formula, symmetry, system, method, remark, result
zircon (ZrSiO₄), -, "point defect Alᵢ, with the pure elements as reservoirs", HSE06, a lower state may be missing; not checked against measurements, formation energy for EF in the middle of the band gap -0.17 eV; lowest-formation-energy charge state at midgap 3 e; defect formation energy of the +3 charge state for EF at the valence band edge -9.86 eV; defect formation energy of the +1 charge state for EF at the valence band edge -0.23 eV; defect formation energy of the 0 charge state for EF at the valence band edge 5.26 eV
rock-salt PbSe, Fm-3m, "I on Se's site, with the pure elements as reservoirs", HSE06, not checked against measurements, formation energy for EF in the middle of the band gap 0.29 eV; lowest-formation-energy charge state at midgap 1 e; defect formation energy of the +1 charge state for EF at the valence band edge -0.07 eV
ordered Ga₀.₁₂₅Al₀.₈₇₅N, "Cm, no. 8", "point defect Nb(Ga), an ordered alloy, with the pure elements as reservoirs", HSE06, a hybrid suits this metal reservoir poorly; not checked against measurements, formation energy for EF in the middle of the band gap 1.04 eV; lowest-formation-energy charge state at midgap 2 e; defect formation energy of the +2 charge state for EF at the valence band edge -4.19 eV; defect formation energy of the +1 charge state for EF at the valence band edge -1.48 eV; defect formation energy of the 0 charge state for EF at the valence band edge 2.03 eV; defect formation energy of the -1 charge state for EF at the valence band edge 7.04 eV
cristobalite-like GeSe2, I-42d, "Cu on Ge's site, with the pure elements as reservoirs", HSE06, not checked against measurements, formation energy for EF in the middle of the band gap 1.96 eV; lowest-formation-energy charge state at midgap -2 e; defect formation energy of the +3 charge state for EF at the valence band edge 1.04 eV; defect formation energy of the +1 charge state for EF at the valence band edge 1.60 eV; defect formation energy of the 0 charge state for EF at the valence band edge 2.08 eV; defect formation energy of the -2 charge state for EF at the valence band edge 4.40 eV